Computed values

PBEsol+SOC run on Ni₂FeAlC [#123] finished: density of states within about 0.2 eV of the Fermi energy = 0.514 states/eV per atom, maximum local spin moment = 1.118 μB, maximum absolute m_orb over all atomic sites = 0.041 μB
r²SCAN+SOC run on MnTiTe₈ [#89] finished: density of states within about 0.2 eV of the Fermi energy = 0.425 states/eV per atom, maximum local spin moment = 4.108 μB, maximum absolute m_orb over all atomic sites = 0.019 μB